MS1 gives the (100) surface of Sc₄CNO₂ (I4/mmm, No. 139) (4.5 Å slab) a work function of 2.14 eV.
HSE06 hybrid DFT predicts that a (100) film of Y2Au2Pb (about 8 Å thick, with Ag for the outermost Au) has a work function of 3.42 eV.
rVV10 gives a sheet of MgGa2Te4 (R-3m) (1 layer) a formation energy of -0.38 eV per atom.
PET-OMAD-S (machine-learned potential) predicts that YScAg₄ (P4/mmm, No. 123) has a lowest optical phonon at the zone centre (negative if imaginary) of 83.29 cm⁻¹.
r2SCAN meta-GGA gives the (101) surface of CoNi₅ (P4/mmm, No. 123) (7.1 Å slab) a work function of 4.36 eV.
HSE06+D3(BJ) gives Ga₆Te₃SeS₂ (Cm, No. 8) a calculated band gap of 1.80 eV.
MACE-MPA-0 (machine-learned potential) predicts that La₃ScO₆ (R3, No. 146) has a formation energy of -3.56 eV per atom.
r²SCAN+D3(BJ)-ATM gives the (001) surface of HfTiCu (P4/nmm) (10.6 Å film) a surface energy of 2.84 J/m².